GW (G0W0 from PBE) gives rhombohedral YAl3O6 in R3, rhombohedral a computed band gap of 7.49 eV.